Calculated properties

Crystal & Space group & System & Functional & Remark & Result \\
\hline
silver & Fm-3m, cubic & W$_\text{Ag}$ center & RPBE & it's magnetic in only some functionals & local magnetic moment of the W defect atom along the cell's 2.04 μB \\
HZO & Pc, monoclinic & F$_\text{O}$-V$_\text{Hf}$ complex, polar orthorhombic phase, Hf and Zr in alternate (001) planes, charge -3, on the O site with 2 Hf at 2.04 to 2.13 Å and 1 Zr at 2.17 Å, atom: O with 2 Zr at 2.04 to 2.16 Å and 1 Hf at 2.06 Å, 2.4 Å from the defect & HSE06 ΔSCF on r2SCAN geometries & such values missed their lab check & core-level O 1s binding-energy shift (relative to the same site in the perfect crystal) -1.23 eV; core-level O 1s binding-energy shift (relative to the mean over O's sites in the perfect crystal) -0.98 eV \\
the reaction cyclo[CCCCHCHCH]* → CCHCHCHCC* on Al-terminated RuAl(100) & - & - & r2SCAN+rVV10//rev-vdW-DF2 & the same calculation in rev-vdW-DF2 missed its lab check; only an estimate, as no saddle converged & activation barrier from the adsorbed reactant 2.17 eV \\
AlN(0001), with NH2 on three in four of the top Al atoms and NH3 on the rest, carrying the product of N-H* + MoF6 → N-MoF5* + HF & - & H2 adsorbed, 1.00 nm² cell & transition-state theory on rev-vdW-DF2//r2SCAN+rVV10 & not checked against measurements; the polar slab has an unscreened field; the precursor's own reaction is doubtful; the reference surface relaxed to a lower form & log10 of the rate constant of molecular desorption in s⁻¹ (450 °C) 13.1 \\
amorphous mixed oxide of indium, gallium and zinc in the atomic proportions 2:1:2 & - & O atom (bonded to 2 In and 1 Ga; 3.41 Å from the defect) at an O vacancy (charge +2; the missing O was bonded to 2 In and 1 Zn; nearest metals In at 2.3 Å, In at 2.4 Å, Zn at 2.8 Å, In at 2.8 Å and In at 3.1 Å) & r²SCAN & such values missed their lab check; a learned potential made the glass & quadrupole coupling C_Q of ¹⁷O 4.40 MHz; field-gradient asymmetry η 0.81 \\
IGZO & P2/m, monoclinic & Al$_\text{Ga}$-H$_\text{i}$ complex, Ga and Zn ordered in rows, charge +1, atom: O with 1 H at 0.97 Å, 1 Al at 1.86 Å and 2 Zn at 2.11 to 2.12 Å, 1.0 Å from the defect & r²SCAN & - & Bader charge of O (ground state) -1.41 e; change in the Bader charge of O (from the perfect crystal) -0.11 e \\
α-quartz germanium dioxide & P3$_{1}$21, trigonal & V$_\text{O}$-V$_\text{O}$ complex, charge -1, spin 1/2, about C2 symmetry, nucleus: Ge with 2 O at 1.83 Å, with the most spin & HSE & the isotropic part lacks core polarization & principal ⁷³Ge hyperfine value (smallest in size) -481 MHz; principal ⁷³Ge hyperfine value (middle in size) -488 MHz; principal ⁷³Ge hyperfine value (largest in size) -512 MHz \\
an O vacancy near the interface of amorphous HfO2 on amorphous In2O3 & - & 0.0 Å into the amorphous HfO2 from interface 1 & r²SCAN & one site in one model; shallow levels aren't counted; a lower structure may be missing & stable charge across the gap of amorphous In2O3 2 e \\
(111) slab in vacuum with 8 cation layers cut from bulk rhombohedral HfO$_{2}$ (space group R3) & - & indexed on a 5.1 × 5.1 × 5.1 Å cell, bare, faces named by its polarization as cut & r2SCAN+rVV10 & this method missed its lab check; the film left that phase as it relaxed, and what it became depends on the search & change from the bulk in the spacing between cation layers 1 and 2 (counted from the polarization's positive face) -1.4 %; change from the bulk in the spacing between cation layers 2 and 3 (counted from the polarization's positive face) -0.9 %; change from the bulk in the spacing between cation layers 3 and 4 (counted from the polarization's positive face) -0.9 %; change from the bulk in the spacing between cation layers 4 and 5 (counted from the polarization's positive face) -0.9 %; change from the bulk in the spacing between cation layers 5 and 6 (counted from the polarization's positive face) -0.9 %; change from the bulk in the spacing between cation layers 6 and 7 (counted from the polarization's positive face) -0.9 % \\
clean Ru(0001) surface & - & reaction SiH(NMe2)3 → Si(NMe2)3* + H* (SiH(NMe2)3 = tris(dimethylamino)silane) at a full inhibitor layer of (dimethylamino)trimethylsilane (bound by SiMe3(NMe2) → SiC5H14N* + ½ H2; 1.9 per nm²), 1.57 nm² cell & r2SCAN+rVV10 & not checked against measurements; from a constrained structure, not a true saddle; the inhibitors move aside, over an unknown barrier; the top may be a constrained point on the way into the layer & transition-state energy (relative to the separated reactants) 0.21 eV \\
N dopant at the O site of amorphous In-Ga-O with cation ratio In:Ga = 2:1 & - & at an O site originally bonded to Ga at 1.83 Å, In at 2.03 Å, In at 2.11 Å & HSE & a learned potential made the glass; not checked against measurements, and a related check on crystals missed; the RPA puts such levels lower in energy; one site in one model & transition level below conduction band (+1/-1) 0.46 eV \\
gas-phase ion-pair formation e⁻ + i-C3F7 → CF3CF⁻ + CF3⁺ + e⁻ & - & parent molecule: heptafluoroisopropyl radical & ωB97M-V//ωB97X-D3(BJ) & not checked against measurements & thermochemical threshold energy at 0 K 10.84 eV \\